Calculated properties

r2SCAN, for the best-conducting or the mean polarisation gives BiSnAg2CaLi (P-4m2) (remark: above a zero of ε1 at 2.01 eV that is too damped to count) an energy of the lowest plasmon for the best-conducting or the mean polarisation of 10.68 eV.
r2SCAN, for the best-conducting or the mean polarisation gives Ba5C24F8 (P-3) (remark: above a zero of ε1 at 1.62 eV that is too damped to count) an energy of the lowest plasmon for the best-conducting or the mean polarisation of 20.19 eV.
r2SCAN, for the best-conducting or the mean polarisation gives GaCu3S4 (I-42m) an energy of the lowest plasmon for the best-conducting or the mean polarisation of 1.94 eV.
r2SCAN, for the best-conducting or the mean polarisation gives La2Ag2NiO4 (P4/mmm) (remark: above a zero of ε1 at 2.12 eV that is too damped to count) an energy of the lowest plasmon for the best-conducting or the mean polarisation of 11.48 eV.
r2SCAN, for the best-conducting or the mean polarisation gives Mg2PtGa (F-43m) an energy of the lowest plasmon for the best-conducting or the mean polarisation of 1.70 eV.
r2SCAN, for the best-conducting or the mean polarisation predicts that Sc4SbS2 (Cmcm) (remark: above a zero of ε1 at 0.32 eV that is too damped to count) has an energy of the lowest plasmon for the best-conducting or the mean polarisation of 17.24 eV.
r2SCAN, for the best-conducting or the mean polarisation predicts that LiMg4HgSi (P4/mmm) (remark: above a zero of ε1 at 1.32 eV that is too damped to count) has an energy of the lowest plasmon for the best-conducting or the mean polarisation of 11.64 eV.
r2SCAN, for the best-conducting or the mean polarisation gives TaTi2Sc7N10 (P63/mmc) an energy of the lowest plasmon for the best-conducting or the mean polarisation of 0.88 eV.
r2SCAN, for the best-conducting or the mean polarisation gives Mg4Hg2CdGa (I4/mcm) an energy of the lowest plasmon for the best-conducting or the mean polarisation of 10.42 eV.
r2SCAN, for the best-conducting or the mean polarisation predicts that Hf12Mg3YC4N12 (Fmm2) (remark: above a zero of ε1 at 1.97 eV that is too damped to count) has an energy of the lowest plasmon for the best-conducting or the mean polarisation of 20.15 eV.
r2SCAN, for the best-conducting or the mean polarisation gives WN2H2 (P-3m1) (remark: above a zero of ε1 at 0.78 eV that is too damped to count) an energy of the lowest plasmon for the best-conducting or the mean polarisation of 4.07 eV.
r2SCAN, for the best-conducting or the mean polarisation predicts that ThLaBaTe3 (P3m1) (wavelength: 633, thickness: 10) (remark: above a zero of ε1 at 1.66 eV that is too damped to count) has an energy of the lowest plasmon for the best-conducting or the mean polarisation of 11.16 eV.
r2SCAN, for the best-conducting or the mean polarisation predicts that TiScN2 (Fd-3m) has an energy of the lowest plasmon for the best-conducting or the mean polarisation of 1.90 eV.
r2SCAN, for the best-conducting or the mean polarisation predicts that Nb2ON2F (P-1) (remark: above a zero of ε1 at 1.33 eV that is too damped to count) has an energy of the lowest plasmon for the best-conducting or the mean polarisation of 13.94 eV.
r2SCAN, for the best-conducting or the mean polarisation gives MgTm5CaS8 (Cmc21) an energy of the lowest plasmon for the best-conducting or the mean polarisation of 1.94 eV.
PBEsol, for the best-conducting or the mean polarisation predicts that Ti2Nb2W3Si4N13 (P3m1) (wavelength: 555, thickness: 200) has an energy of the lowest plasmon for the best-conducting or the mean polarisation of 1.92 eV.
r2SCAN, for the best-conducting or the mean polarisation predicts that Al3Zr5C (P63/mcm) (remark: above a zero of ε1 at 1.18 eV that is too damped to count) has an energy of the lowest plasmon for the best-conducting or the mean polarisation of 16.25 eV.
r2SCAN, for the best-conducting or the mean polarisation predicts that Pd2Si (P-62m) (wavelength: 633, thickness: 10) (remark: above a zero of ε1 at 1.08 eV that is too damped to count) has an energy of the lowest plasmon for the best-conducting or the mean polarisation of 16.36 eV.
r2SCAN+rVV10, for the best-conducting or the mean polarisation gives LaSr2Ge3O9 (P-3m1) an energy of the lowest plasmon for the best-conducting or the mean polarisation of 1.85 eV.
r2SCAN, for the best-conducting or the mean polarisation predicts that Ti3O2NF3 (Cmmm) has an energy of the lowest plasmon for the best-conducting or the mean polarisation of 2.31 eV.
r2SCAN, for the best-conducting or the mean polarisation gives Ta2Zn3Al14Ge (P21/m) an energy of the lowest plasmon for the best-conducting or the mean polarisation of 16.77 eV.
r2SCAN, for the best-conducting or the mean polarisation predicts that MnCa8Ge (P4/nmm) (wavelength: 555, thickness: 10) (remark: above a zero of ε1 at 0.15 eV that is too damped to count) has an energy of the lowest plasmon for the best-conducting or the mean polarisation of 9.65 eV.
r2SCAN, for the best-conducting or the mean polarisation predicts that CaNaSi4 (R-3m) (remark: above a zero of ε1 at 1.02 eV that is too damped to count) has an energy of the lowest plasmon for the best-conducting or the mean polarisation of 14.23 eV.
r2SCAN, for the best-conducting or the mean polarisation gives Mg2HfZr3N6 (C2) an energy of the lowest plasmon for the best-conducting or the mean polarisation of 1.91 eV.
r2SCAN, for the best-conducting or the mean polarisation predicts that SrMg2Pd2 (I4/mmm) has an energy of the lowest plasmon for the best-conducting or the mean polarisation of 6.59 eV.
r2SCAN+rVV10, for the best-conducting or the mean polarisation predicts that Zr4AlS8 (F-43m) has an energy of the lowest plasmon for the best-conducting or the mean polarisation of 1.31 eV.
r2SCAN, for the best-conducting or the mean polarisation predicts that BiY2O2 (I4/mmm) has an energy of the lowest plasmon for the best-conducting or the mean polarisation of 2.31 eV.
r2SCAN, for the best-conducting or the mean polarisation predicts that Ba3RbO2 (P21/m) has an energy of the lowest plasmon for the best-conducting or the mean polarisation of 2.07 eV.
r2SCAN, for the best-conducting or the mean polarisation predicts that Y3BaTe4 (R-3m) (remark: above a zero of ε1 at 1.91 eV that is too damped to count) has an energy of the lowest plasmon for the best-conducting or the mean polarisation of 14.29 eV.
r2SCAN, for the best-conducting or the mean polarisation predicts that Mo3O7F2 (Cmcm) has an energy of the lowest plasmon for the best-conducting or the mean polarisation of 1.90 eV.
r2SCAN, for the best-conducting or the mean polarisation predicts that La2Sr3Te10 (I4/mmm) has an energy of the lowest plasmon for the best-conducting or the mean polarisation of 2.39 eV.
r2SCAN+rVV10, for the best-conducting or the mean polarisation gives Bi2SnNa3 (Fmmm) (remark: above a zero of ε1 at 0.40 eV that is too damped to count) an energy of the lowest plasmon for the best-conducting or the mean polarisation of 11.28 eV.